| Formula | Symmetry | Case | Method | Remark | Result |
|---|---|---|---|---|---|
| CuFeS$_2$ (copper iron sulfide) | I-42d, #122 | (101) surface plane, outermost layer Cu, subsurface S and Cu, from the bulk band edges | r2SCAN | - | E$_{vac}$ − E$_{CBM}$ 5.30 eV |
| zinc-blende gallium arsenide | - | copper replacing gallium next to antisite gallium on the arsenic sublattice | r2SCAN | Cu_Ga–Ga_As can rearrange into a lower defect | metastable E(+/0) - E$_{VBM}$ 0.05 eV |
| Cu2AlBS4 | I-4 | (102) surface, ending in S over Cu2AlBS2, from the bulk band edges | HSE06 | - | E$_{vac}$ − E$_{CBM}$ 3.33 eV |
| NpGa2 | P6/mmm | (0001) surface, ending in Np over 2 Ga and, on the other side, ending in 2 Ga over Np | r2SCAN | - | mean E$_{surf}$ 1.63 J m-2; mean tensile surface stress averaged over in-plane directions -0.8 N/m |